oxidative attack of HO2⁻ on the Si–Si bond of the Si(SiH3)(OH)2–SiH3 cluster model of Si in water, 1 further explicit water, etchant at 1 mol/L, an alternative to the lowest path found, multistep oxidation; ωB97M-V/C-PCM//B3LYP-D4 (remark: this method missed its lab check; with so few waters the barrier may be far off); Δ‡G at 25 °C (greatest increase from the reactants or any preceding local minimum): 26.3 kJ/mol
Sn–O bond cleavage in Sn(CH3)(OH)2-OSn(OH)2CH3 (tin-oxo photoresist cluster model) by HF in aqueous solution, 3 additional explicit water molecules, 1 M etchant, pathway in which the metal first binds the incoming group; r2SCAN-D4/SMD//B3LYP-D4 (remark: this method missed its lab check; the metal has fewer neighbors than in many solids, so may react far more easily than its film; the metal may hold too few waters; ωB97M-V's barriers on metals are below measured ones; forms with a further bridge, which can be much lower, were left out); Δ‡G at 25 °C (greatest increase from the reactants or any preceding local minimum): 25.2 kJ/mol; log10 of the reaction rate per bond in 1/s from the Eyring equation at 25 °C with 1 M etchant: 8.4
breaking of the Si-O bond of Si(NH2)(OH)2-OSiH3 by a pair of HF in water (silicon oxynitride cluster model), explicit solvation by 3 extra waters, 1 molar etchant in preassociated form, associative channel; r2SCAN-D4/SMD//B3LYP-D4 (remark: this method missed its lab check; probably overstates the barrier, as another protonated group would leave first); Δ‡G at 25 °C (greatest increase from the reactants or any preceding local minimum): 41.7 kJ/mol; log10(k_Eyring/s⁻¹) per bond at 25 °C with 1 mol/L pre-associated etchant: 5.5
Si–Si bond oxidation by H2O2 in the presence of NH3 in water (Si(SiH3)3-SiH3 cluster model of Si), stepwise oxidation by 1 molar preassociated etchant with 3 added explicit waters; ωB97M-V/C-PCM//B3LYP-D4 (remark: this method missed its lab check); Δ‡G at 25 °C (greatest increase from the reactants or any preceding local minimum): 81.6 kJ/mol; log10(k_Eyring/s⁻¹) per bond at 25 °C with 1 mol/L pre-associated etchant: -1.5
reaction of the SiGe model cluster SiH(OH)2-GeH3 with HF2⁻ and NH4⁺ in water that breaks the Si–Ge bond, explicit solvation by 3 extra waters, 1 molar etchant in preassociated form, associative channel; r2SCAN-D4/SMD//B3LYP-D4 (remark: this method missed its lab check; ωB97M-V's barriers for Ge and SiGe are far above those from measured etch rates); Δ‡G at 25 °C (greatest increase from the reactants or any preceding local minimum): 46.0 kJ/mol; log10(k_Eyring/s⁻¹) per bond at 25 °C with 1 mol/L pre-associated etchant: 4.7
aqueous Ge–O bond-breaking reaction between H2O and Ge(OH)3-OSiH3 (a molecular model of the oxide of SiGe), no explicit water beyond the model, etchant concentration 1 mol·L⁻¹, direct mechanism, no adduct formed; PBE0-D3(BJ)/SMD//B3LYP-D4 (remark: this method missed its lab check); Δ‡G at 25 °C (greatest increase from the reactants or any preceding local minimum): 103.0 kJ/mol; lg(k/s⁻¹) per bond from Eyring theory in pure H2O at 25 °C: -5.2
F⁻-induced In–O bond scission in the In2O3 model cluster InCl2(H2O)-OIn(OH)2(H2O) in water, 3 addl. explicit H2O, 1 M etchant, alt. path (not lowest found), ligand association at the metal first; ωB97M-V/C-PCM//B3LYP-D4 (remark: this method missed its lab check; the metal has fewer neighbors than in many solids, so may react far more easily than its film; the metal may hold too few waters; ωB97M-V's barriers on metals are below measured ones; forms with a further bridge, which can be much lower, were left out); Δ‡G at 25 °C (greatest increase from the reactants or any preceding local minimum): 68.1 kJ/mol
OH⁻-mediated Ge–O cleavage of Ge(OH)F2-OSiH3, a cluster model of oxidized SiGe, in aqueous solution, 3 extra explicit H2O, [etchant] = 1 M, associative pathway; ωB97M-V/SMD//B3LYP-D4 (remark: this method missed its lab check); Δ‡G at 25 °C (greatest increase from the reactants or any preceding local minimum): 55.7 kJ/mol; log10 of the reaction rate per bond in 1/s from the Eyring equation at 25 °C with 1 M etchant: 3.0